amorphous InGaZnO4 (a-InGaZnO4), O atom (bonded to 3 In and 1 Zn; 3.14 Å from the defect) at an O vacancy holding one H (charge +1; as H on metal; the missing O was bonded to 2 In and 1 Zn; nearest metals In at 2.0 Å, In at 2.2 Å, Zn at 2.6 Å, Ga at 3.4 Å and Ga at 3.6 Å); r²SCAN (remark: not checked against measurements; a learned potential made the glass; includes a lasting rearrangement of the glass; without the cell's charged background, about 0.2 eV higher per unit of positive charge; with the core hole its sign may differ); initial-state O 1s binding-energy shift (relative to its element's mean in the defect-free film): 0.53 eV; initial-state O 1s binding-energy shift (relative to the same atom without the defect): 0.13 eV